Y2Au2SO3 in Pm by DFT-r2SCAN -> bulk elastic modulus 73 GPa